Compound, Case, Method, Remark, Result
unsupported 8-cation-layer (110) slab cleaved from ferroelectric o-HfO2 (Pca21), "polar axis along [001], (2×1) surface cell, no adsorbates", r²SCAN+rVV10, not checked against measurements; the k-mesh can miss a band edge, electron affinity measured from the bulk E_C to the mean of the two surface vacuum levels 1.24 eV
a free-standing (101) film of 5 cation layers cut from tetragonal (P42/nmc) Hf0.5Zr0.5O2, "indexed on a 3.6 × 3.6 × 5.2 Å cell, Hf and Zr in alternate planes, with 5 H2O taken up on each face per 45 Å² cell", r²SCAN+rVV10, not checked against measurements; some molecules are loosely bound and turn easily; sensitive to the arrangement of H; the k-mesh can miss a band edge, "electron affinity from the bulk band edge for the surface with the higher vacuum level 1.44 eV; electron affinity E_vac − E_C (bulk E_C, lower of the two faces' vacuum levels) 0.55 eV"
vacuum-separated ZrO2 (100) slab containing 6 cation planes and constructed from the antipolar orthorhombic structure (space group Pbca), "indexing cell: 10.1 × 5.3 × 5.1 Å, supercell: 1×2, surfaces: bare", one-shot HSE06 on r²SCAN+rVV10 orbitals and geometries, not checked against measurements; the k-mesh can miss a band edge, electron affinity measured from the bulk E_C to the mean of the two surface vacuum levels 2.95 eV
free-standing (101)-cut membrane of rutile-structured TiO2 (P42/mnm) comprising 6 cationic layers, "2×1 cell, with 2 × (O replaced by 2 F) on each face per 50 Å² cell", r²SCAN+rVV10, not checked against measurements; the k-mesh can miss a band edge, electron affinity measured from the bulk E_C to the mean of the two surface vacuum levels 5.98 eV